Simulation summary

AgTlBr₂Cl₂ (Cm)
functional: rev-vdW-DF2
electron effective mass: 0.41 electron masses

SnSi$_{3}$O$_{8}$ (#71), uniaxial strain ε = -0.75% along [100]
functional: r2SCAN
electron effective mass: 0.37 electron masses

SrCaFeN$_{2}$ (#12), uniaxial strain ε = -0.75% along [100]
functional: PBEsol
remark: doubtful
electron effective mass: 3.24 electron masses

MgCd3Zn2Te6 (P3m1)
functional: WC
electron effective mass: 0.08 electron masses